First-principles data

Within LDA, wurtzite AlN doped with 16.7% In on the cation sites ((0001) epitaxial film, biaxial strain of -1%, alloy modelled by one Al40In8N48 SQS, spatially uniform P reversal passing through hexagonal BN-like layers) (remark: the same calculation in r2SCAN+rVV10 missed its lab check; real films switch at far lower fields) is found to have an intrinsic coercive field from the maximum slope of the switching path, forward of 44.8 MV/cm and a theoretical intrinsic coercivity from the steepest slope of the polarization-reversal path, backward of 44.6 MV/cm.
Gd/Nb co-substituted Pca2₁ ZrO2 (Gd on 6.25% of cation sites, Nb on 6.25% of cation sites) (stress-free cell, one SQS of composition Zr28Gd2Nb2O64, uniform +P to -P reversal, polar ↔ spacer layers) was studied in r2SCAN+rVV10 (remark: this method missed its lab check; real films switch at far lower fields), where its intrinsic coercive field from the maximum slope of the switching path, forward equals 7.8 MV/cm and its theoretical intrinsic coercivity from the steepest slope of the polarization-reversal path, backward equals 9.3 MV/cm.
Within r2SCAN+rVV10, polar orthorhombic (Pca21) Hf0.5Zr0.5O2 with Y on 6.25% of the cation sites and compensating vacancies on 1.56% of the O sites ((111) film at +1% biaxial strain, one quasi-random Hf15Zr15Y2O63 cell, uniform polarization reversal through the tetragonal structure) (remark: this method missed its lab check; real films switch at far lower fields) is found to have an intrinsic coercive field from the maximum slope of the switching path, forward of 10.4 MV/cm and a theoretical intrinsic coercivity from the steepest slope of the polarization-reversal path, backward of 8.4 MV/cm.
calcium-doped ZrO2 in the polar Pca2_1 phase, Ca on 6.25% of cation sites with compensating V_O on 3.12% of O sites (stress-free cell, one SQS of composition Zr30Ca2O62, uniform +P to -P reversal, polar ↔ spacer layers) was studied in r2SCAN (remark: the same calculation in r2SCAN+rVV10 missed its lab check; the polar phase is strongly distorted; includes an atom's hop to another site; real films switch at far lower fields), where its intrinsic coercive field from the maximum slope of the switching path, forward equals 9.1 MV/cm and its theoretical intrinsic coercivity from the steepest slope of the polarization-reversal path, backward equals 5.5 MV/cm.
Within LDA, wurtzite AlN with Yb on 16.7% of the cation sites (stress-free, one quasi-random Al40Yb8N48 cell, uniform polarization reversal through the layered hexagonal structure) (remark: the same calculation in r2SCAN+rVV10 missed its lab check; real films switch at far lower fields) is found to have an intrinsic coercive field from the maximum slope of the switching path, forward of 21.9 MV/cm and a theoretical intrinsic coercivity from the steepest slope of the polarization-reversal path, backward of 21.8 MV/cm.
polar orthorhombic (Pca21) ZrO2 with In on 6.25% of the cation sites and Ta on 6.25% of the cation sites (stress-free, one quasi-random Zr28In2Ta2O64 cell, uniform polarization reversal through the tetragonal structure) was studied in LDA (remark: the same calculation in r2SCAN+rVV10 missed its lab check; real films switch at far lower fields), where its intrinsic coercive field from the maximum slope of the switching path, forward equals 10.5 MV/cm and its theoretical intrinsic coercivity from the steepest slope of the polarization-reversal path, backward equals 11.6 MV/cm.
Sc/Nb co-substituted Pca2₁ ZrO2 (Sc on 3.12% of cation sites, Nb on 3.12% of cation sites) (zero external stress, single Zr30ScNbO64 SQS cell, concerted ferroelectric switching by O migration across the cation layers via Pbcm) was studied in r2SCAN+rVV10 (remark: this method missed its lab check; real films switch at far lower fields), where its intrinsic coercive field from the maximum slope of the switching path, forward equals 13.6 MV/cm and its theoretical intrinsic coercivity from the steepest slope of the polarization-reversal path, backward equals 13.6 MV/cm.
Within r2SCAN, polar orthorhombic (Pca21) Hf0.5Zr0.5O2 with Ga on 6.25% of the cation sites and compensating vacancies on 1.56% of the O sites ((111) film at +1% biaxial strain, one quasi-random Hf15Zr15Ga2O63 cell, uniform polarization reversal with oxygen crossing the cation planes, through Pbcm) (remark: the same calculation in r2SCAN+rVV10 missed its lab check; real films switch at far lower fields) is found to have an intrinsic coercive field from the maximum slope of the switching path, forward of 16.5 MV/cm and a theoretical intrinsic coercivity from the steepest slope of the polarization-reversal path, backward of 16.5 MV/cm.